| formula | system | method | remark | core-level Hf 4f7/2 binding energy (from the vacuum level of the adsorbate-free surface, calibrated to one measured line) [eV] |
|---|---|---|---|---|
| am-HfO2 with a surface OH concentration of 6.7 per nm² | surface Hf atom (bonded to 6 O, and to N of the adsorbate; 3.0 Å below the adsorbate-free surface's top heavy atom) beside the adsorbed product of the step O-Hf(NMe2)3* + H2O → O-Hf(NMe2)2(OH)* + HNMe2 (earlier: Hf(NMe2)4 binds at O-H and loses NMe2 as HNMe2), coverage 0.84 per nm² | r²SCAN ΔSCF on r²SCAN+rVV10 geometries | its lab check passed, but had no case like this; one small patch, and a learned potential made the glass; its calibration, in a metal, may not carry over; the product may have lower forms; less sure for a transition metal in a compound | 20.99 |